Calculated properties

Crystal & System & Method & Result \\
\hline
product complex of the gas-phase protolysis MnCp2 + HCOOH → Mn(HCOO)Cp + CpH & sextet & ωB97X-D3(BJ) & Hirshfeld group charge Q of the atoms originating from the first reactant 0.29 e; net spin population on the first reactant fragment 4.86 \\
intermediate of the gas-phase reaction RuCp2 + Si(NH2)4 → Ru(NH2)Cp + Si(NH2)3(cyclo[CHCHCHCHCH]) & singlet, with both the old and the new bonds; second reactant: a molecular model of an amino group; surface modeled: silicon nitride & ωB97X-D3(BJ) & Hirshfeld group charge Q of the atoms originating from the first reactant 0.07 e \\
reactant complex for Si(OCH3)3(CH2CH2CH3) + cyclo[NHSiH2NHSiH2] → Si(OCH3)2(CH2CH2CH3)(NHSiH2NHSiH2OCH3) in the gas phase & singlet; second reactant: a molecular model of a silazane ring of two Si; surface modeled: silicon nitride & ωB97X-D3(BJ) & Hirshfeld group charge Q of the atoms originating from the first reactant 0.10 e \\